4H-SiC, Na_C, 4H polytype, hexagonal (h) C site, charge +3, Na relaxed off the site, like an interstitial beside a vacancy; r²SCAN + T-matrix (remark: not checked against measurements; the defect's scattering is probably a little low; a charged defect's resonance can depend on the cell's size); lowest resonant phonon-scattering frequency (sharp or broad, from the scattering phase shifts): 3.4 THz